[DFT (r2SCAN)] Ca4ClF7 (space group Pm): lowest optical phonon frequency at Γ (imaginary shown as negative) = 70.93 cm-1, direction-averaged optical dielectric constant = 2.295, directionally averaged long-wavelength refractive index = 1.515
[MACE-MPA-0 (machine-learned potential)] AgYSSe (space group R3m): lowest optical phonon frequency at Γ (imaginary shown as negative) = 39.87 cm-1
[PET-OMat-S (machine-learned potential)] NaLi2AsBr6 (space group R-3): lowest optical phonon frequency at Γ (imaginary shown as negative) = 56.43 cm-1
[hybrid DFT (HSE06)] Sc3Rh2Zn (space group P4/mmm): lowest optical phonon frequency at Γ (imaginary shown as negative) = 96.08 cm-1